Computed values

Ga diffusion along the (10-12)[1-210] symmetric tilt grain boundary in hcp Ru
functional: PBEsol
remark: the same calculation in r2SCAN missed its lab check
relative stability of substitutional Ga (energy above the lowest-energy Ga state there): 0.00 eV
energy of the Ga_Ru–v_Ru pair above the most favourable Ga configuration there: 1.39 eV
E(Ga interstitial or interstitialcy) − E(most stable Ga state there): 3.92 eV